DFT results

Crystal & Case & Theory & Remark & Closest approach of the molecule's Al to any surface O atom [Å] & Closest approach of the molecule's C to any surface Ru atom [Å] & Closest approach of the molecule's O to any surface H atom [Å] & Maximum Al-C bond elongation upon adsorption [%] & Bader net charge of the adsorbate [e] \\
\hline
native-oxide model for ruthenium consisting of a disordered RuO2 layer on Ru(0001) with 3.8 OH per square nanometre & isopropoxodimethylaluminium adsorbed, slab cell with a surface area of 1.57 nm² & r²SCAN+rVV10 & a lower, reacted state exists; one patch of a glass that a learned potential made; the adsorbed molecule has a nearly broken bond; the reference surface relaxed to a lower form & 1.76 & 2.10 & 1.92 & 23 & 0.70 \\